Calculated properties

C40 VSi2 (space group P6422) by PBE+D3 => spin moment at the V site 0.00 μB